Simulation summary

Formula  Symmetry  System  Method  Remark  Result
3C-silicon carbide  F-43m  (Al_Si + B_Si) complex, 3C polytype, charge -1, spin 1/2, about Cs symmetry, nucleus: C with 1 B at 1.69 Å, 2 Si at 1.89 Å and 1 Al at 2.12 Å, with the most spin  r2SCAN on HSE06 geometries  -  atomic spin population (Voronoi partitioning) 0.353 electrons
gaseous La(OH)2  -  name: dihydroxolanthanum  binary-encounter-Bethe (BEB) theory on G0W0 levels//ωB97X-D3(BJ)  not checked against measurements  electron-impact total ionization cross section (TICS) at 50 eV 10.9 Å²; electron-impact total ionization cross section (TICS) at 70 eV 11.2 Å²; electron-impact total ionization cross section (TICS) at 100 eV 10.7 Å²; electron-impact total ionization cross section (TICS) at 200 eV 8.46 Å²; electron-impact total ionization cross section (TICS) at 500 eV 4.99 Å²; electron-impact total ionization cross section (TICS) at 1000 eV 3.03 Å²
interstitial F at the Σ11 (113)[1-10] STGB in CaF2-type NiSi2  -  1 solute atom per 0.72 nm²  r²SCAN  not checked against measurements; the cut leaves faces that lie above the crystal's plain ones  change in Griffith work of interfacial separation per solute atom (Rice-Wang, negative if embrittling), solute kept at the site where cleavage finds it -0.93 eV; ΔW_sep (solute at its as-cleaved surface site) -0.21 J m-2
hexagonal GaS (gallium(II) sulfide)  P63/mmc  β-GaS structure, uniaxial tensile stress along [0001]  r2SCAN+rVV10  this method missed its lab check; the structure may change to another form before the highest stress  ideal tensile strength σ_ideal at the first Cauchy stress maximum 1.18 GPa; ideal strength normalized by Young's modulus 0.028
hydrogen-terminated silicon (100)-(2×1) with one hydrogen atom at each end of every dimer  -  band of the bend of SiH bonded to three Si (6 modes per cell) at the reacting site before the step Si-H* + Hf(NEt2)4 → Si-Hf(NEt2)3* + HNEt2, 1.2 nm² surface cell  PBEsol  not checked against measurements  IR intensity per cell from the dynamic dipole normal to the surface 0.4 km/mol
zinc-blende ZnS(110) slab bearing two intact H2S, one SH and one H for every three surface Zn atoms  -  band of the Zn-S stretch of SH bonded to Hf and Zn (mixed with the antisymmetric Hf-Cl stretch of Cl bonded to Hf; 2 modes per cell) at the reacting site after the step S-H* + HfCl4 → S-HfCl3* + HCl, 1.2 nm² surface cell  r2SCAN+rVV10  the product may have lower forms  intensity-weighted harmonic frequency ΣI_iω_i/ΣI_i 315 cm⁻¹; harmonic band position after H → D exchange 310 cm⁻¹
amorphous In-Ga-Zn oxide (In:Ga:Zn = 1:3:6)  -  Ga atom (bonded to 4 O; 3.97 Å from the defect) at an O vacancy with one H 2.9 Å away (charge -1; as H on metal; the missing O was bonded to 1 Ga and 2 Zn; the metals nearest to the vacant site are Ga at 1.5 Å, Zn at 1.7 Å, Zn at 1.8 Å, Zn at 2.7 Å and Ga at 3.3 Å)  HSE06 on r2SCAN geometries  such values missed their lab check; a learned potential made the glass; metals trap two of the electrons, and in HSE06 such forms are almost never as stable as charge +1  ⁷¹Ga QCC (C_Q) -17.6 MHz
cubic cadmium(II) sulfide  F-43m  point defect Pb_Cd  HSE06  -  PL FWHM (300 K, electron capture, initial charge +1) 0.41 eV